DFT results

Hf2WSi3C6 (P3m1); TASK; density of states within about 0.4 eV of the Fermi energy: 0.161 states/eV per atom
aluminium oxide (Pna2_1); TASK; calculated band-gap energy: 7.62 eV [measured: Al2O3 (phase not stated): band gap = 9.0 eV (bulk)]